Computed values

Calculations on a 2D form of TaMoS4 with DFT (PBE) yield a DOS near E_F (about ±0.2 eV) of 0.437 states/eV per atom.
Calculations on Ti2MnFe in P4/mmm (+2.25% biaxial strain in the (001) plane) with r2SCAN meta-GGA (remark: doubtful) yield a DOS near E_F (about ±0.2 eV) of 0.726 states/eV per atom, a ⟨v_F⟩ of 3.622 10⁵ m/s, a spin polarisation in the vicinity of the Fermi level of -53.89 % and a highest spin magnetic moment among all atomic sites of 1.785 μB.
With RPBE, we obtain for MoC in P63/mmc (at 10 GPa) a DOS near E_F (about ±0.2 eV) of 0.378 states/eV per atom and a ⟨v_F⟩ of 3.605 10⁵ m/s.
Calculations on Ti4C3N in R-3m with SCAN yield a DOS near E_F (about ±0.2 eV) of 0.195 states/eV per atom.
Calculations on Ta2CrN3 in P-6m2 (at 4 GPa) with DFT (PBE) yield a DOS near E_F (about ±0.2 eV) of 0.458 states/eV per atom.
Calculations on Ni3Ag3Al2 in Pmm2 (+1% biaxial strain in the (001) plane) with DFT (PBEsol) yield a DOS near E_F (about ±0.2 eV) of 0.580 states/eV per atom.
With r2SCAN meta-GGA, we obtain for MoCoSi in P-62m (+0.75% uniaxial strain along [11-20]) a DOS near E_F (about ±0.2 eV) of 0.931 states/eV per atom.
Calculations on CoNiGeSi in Pm (+1% uniaxial strain along [001]) with rSCAN yield a DOS near E_F (about ±0.2 eV) of 0.340 states/eV per atom.